{"formula": "clean anatase-TiO2(101) slab", "case": "C atom (bonded to H, 2 C and Co; one of 5 alike) of intact adsorbed CoCp(CO)2, adsorbed at an areal density of 0.86/nm²", "xc": "PBEsol ΔSCF on r2SCAN+rVV10 geometries", "remark": "not checked against measurements", "core-level C 1s binding-energy shift (relative to C bonded to H, 2 C and Co in gaseous CoCp(CO)2) [eV]": -0.48}
{"formula": "F-43m AlAs with [C_As] = 1.4×10²¹ cm⁻³ (6.25% of As sites)", "case": "periodic neutral impurities, r2SCAN lattice of the undoped host, spin-orbit coupling neglected", "xc": "HSE06 on r2SCAN geometries", "remark": "not checked against measurements", "Fermi level position below the valence band maximum [eV]": 0.209, "CBM position above E_F [eV]": 2.164}
{"formula": "cubic GaAs", "case": "arsenic vacancy complexed with a substitutional carbon impurity at the arsenic site, μ_tot(q = +1) = 1 μB, μ_tot(q = 0) = 0 μB", "xc": "HSE06", "remark": "one charge is never the lowest (negative U)", "mass-weighted lattice relaxation ΔQ between the +1 and 0 charge states [amu^½ Å]": 9.30, "ΔR_max between charge states +1 and 0 [Å]": 0.80}
{"formula": "homogeneous gas-phase protolytic reaction between WCl4F2 and HF producing WCl3F3 and HCl", "xc": "ωB97M-V//ωB97X-D3(BJ)", "remark": "this method missed its lab check on transition metals' reaction enthalpies", "enthalpy change from reactants to products at 298 K [kJ/mol]": -36.2, "reaction Gibbs energy Δ_rG at 100 °C and 1 bar [kJ/mol]": -41.7, "reaction Gibbs energy Δ_rG at 200 °C and 1 bar [kJ/mol]": -43.2, "reaction Gibbs energy Δ_rG at 300 °C and 1 bar [kJ/mol]": -44.8, "reaction Gibbs energy Δ_rG at 400 °C and 1 bar [kJ/mol]": -46.3}
{"formula": "perovskite CaTiO3:In,Nb (1 In_Ti + 1 Nb_Ti per 8 f.u.)", "case": "most stable configuration found, fully relaxed, P1 symmetry, pseudocubic a ≤ b ≤ c, clamped single-domain values at 0 K", "xc": "PBEsol", "remark": "the same calculation in r2SCAN+rVV10 missed its lab check; the cell is polar, so this may be a frozen ferroelectric's response; r2SCAN+rVV10 overestimates undoped CaTiO3's permittivity", "lowest principal value of the static dielectric constant κ": 81.3, "second-largest eigenvalue of the total (electronic + ionic) dielectric tensor": 118, "ε_static (largest eigenvalue)": 221}
{"formula": "reaction Co(acac)2* → Co(CH3C(O)CHC(CH2)O)(acac)* + H* on Co/Si-terminated CoSi(100) precovered with 1.9 acac per nm²", "case": "1.56 nm² cell, acac: acetylacetonate", "xc": "RPBE//rev-vdW-DF2", "remark": "any barrier to entering the layer is left out", "apparent activation barrier, referenced to the gas-phase reactant [eV]": 2.88}
{"formula": "near-interface Al_Ga in an a-Al2O3/a-InGaZnO4 stack", "case": "distance to interface 1 = 2.2 Å, in a-InGaZnO4, O coordination number 5", "xc": "HSE06", "remark": "one site in one model", "total spin magnetisation in charge state +2 [Bohr magnetons]": 0.00, "d(Al–O), shortest bond of the Al atom, q = +2 [Å]": 1.724, "q_IAO(Al), charge state +2 [e]": 1.24}
{"formula": "RuCl4(ad) → RuCl3(ad) + Cl(ad) on RuSi(110) (CsCl prototype, Ru/Si-terminated) with N(CH3)2 precoverage 4.1 nm⁻²", "case": "0.97 nm² surface supercell", "xc": "harmonic transition-state theory on rev-vdW-DF2", "remark": "this method missed its lab check on clean surfaces' barriers; the surface itself rearranges; the layer rearranges into a higher form than its reference, and a lower one may exist; an adsorbed state may be short-lived; the saddle has no imaginary mode on a rigid slab; may be too fast, as any rise to the separated fragments isn't counted", "200 °C forward rate constant, log10(k/s⁻¹)": 8.6, "300 °C forward rate constant, log10(k/s⁻¹)": 9.4, "400 °C forward rate constant, log10(k/s⁻¹)": 10.0}